{"formula": "amorphous SiO2 with 4.1 OH per nm²", "case": "C atom (in C3H8ClOSi; bonded to 3 H and C) of the adsorbed product of the step O-Si(nPr)Cl2* + H2O → O-Si(nPr)Cl(OH)* + HCl (earlier: Si(nPr)Cl3 binds at O-H and loses Cl as HCl), coverage 0.69 per nm²", "xc": "HSE06 ΔSCF on r²SCAN+rVV10 geometries", "remark": "its lab check passed, but had no case like this; one small patch, and a learned potential made the glass; the surface is metastable, as it has a lower form; the product may have lower forms", "C 1s binding energy (referenced to the vacuum level of the adsorbate-free surface, calibrated to one measured line) [eV]": 290.13}
{"formula": "bare Ru(0001)", "case": "C atom (in C2H6Si; bonded to 3 H and Si, and to Ru of the surface) of the adsorbed product of the step SiMe3* → SiMe2* + Me* (earlier: SiMe3(NMe2) dissociates at its bond to NMe2), coverage 0.99 per nm²", "xc": "PBEsol ΔSCF on r²SCAN+rVV10 geometries", "remark": "its lab check passed, but had no case like this; the product may have lower forms", "binding energy Eb of the carbon 1s level with respect to the Fermi energy after calibration to one experimental line [eV]": 283.73}
{"formula": "hydroxylated monoclinic HfO2(-111), with 2.3 terminal OH and 2.3 bridging OH per nm²", "case": "C atom (in C7H12HfNO; bonded to H, 2 C and Hf; one of 5 alike) of the adsorbed product of the step O-Hf(C5H5)(NMe2)2* + H2O → O-Hf(C5H5)(NMe2)(OH)* + HNMe2 (earlier: HfCp(NMe2)3 binds at O-H and loses NMe2 as HNMe2), coverage 0.76 per nm²", "xc": "r²SCAN ΔSCF on r²SCAN+rVV10 geometries", "remark": "its lab check passed, but had no case like this; the product may have lower forms", "C 1s binding energy (referenced to the vacuum level of the adsorbate-free surface, calibrated to one measured line) [eV]": 289.89}